DFT results

When anatase (titanium dioxide) (starting from the C2/c structure) is calculated with MACE-MPA-0 (machine-learned potential), the energy relative to the anatase structure is 0.000 meV/atom.

When rutile hafnia is calculated with DFT-PBEsol, the energy relative to the anatase structure is 17.26 meV/atom.

When silica [No. 62] is calculated with DFT-PBEsol, the energy relative to the anatase structure is 3.20 meV/atom.

When ceria (cerium dioxide) [No. 225] is calculated with DFT-PBE (remark: doubtful: it includes the strain energy of another functional's geometry), the energy relative to the anatase structure is -123.0 meV/atom.